DFT results

compound  case  method  result
gaseous VCl3(OSiMe3)  name: trichloro(trimethylsiloxo)vanadium  ωB97X-D3(BJ)  net atomic charge of vanadium in the Hirshfeld scheme 0.42 e; least positive Hirshfeld partial charge among the chlorine atoms -0.14 e; maximum Hirshfeld partial charge among the Cl atoms -0.12 e; Hirshfeld charge on the OSiMe3 ligand -0.01 e; net Hirshfeld spin population at the V site 0.92; minimum stockholder (Hirshfeld) spin population at an individual Cl atom 0.01
gaseous V(NtBu)F3⁻  doublet, anion of: (tert-butylimido)trifluorovanadium  ωB97X-D3(BJ)  net atomic charge of vanadium in the Hirshfeld scheme 0.42 e; Hirshfeld partial charge of the tert-butylimido (NtBu) ligand -0.41 e; least positive Hirshfeld partial charge among the fluorine atoms -0.34 e; maximum Hirshfeld partial charge among the F atoms -0.33 e; net Hirshfeld spin population at the V site 1.01; Hirshfeld spin population summed over the atoms of the tert-butylimido (NtBu) ligand -0.10